Calculated properties

perovskite CaTiO3 with 1 Ca vacancy and 1 O vacancy in 8 formula units (lowest arrangement found, stress-free, space group Pm, pseudocubic axes a ≤ b ≤ c) was studied in LDA (remark: the same calculation in r2SCAN+rVV10 missed its lab check; the perovskite cell's tilts and polarity may come from its cation order; functionals give different space groups; the cell is polar, so this may be a frozen ferroelectric's response), where its Δε_soft/ε_ion along b equals 0.19.